Formula & System & Method & Cu-N distance (breaking bond) [Å] & Cu-N Mayer bond order (breaking bond) & H-N distance (breaking bond) [Å] & H-N Mayer bond order (breaking bond) & Cu-N distance (forming bond) [Å] & Cu-N Mayer bond order (forming bond) \\
\hline
transition state of the gas-phase protolysis Cu(dmap)2 + N2H4 → Cu(NH2NH)(dmap) + Hdmap & doublet path; Hdmap: 1-dimethylamino-2-propanol, dmap: 1-dimethylamino-2-propoxide & ωB97X-D3(BJ) & 2.07 & 0.57 & 1.22 & 0.56 & 2.03 & 0.60 \\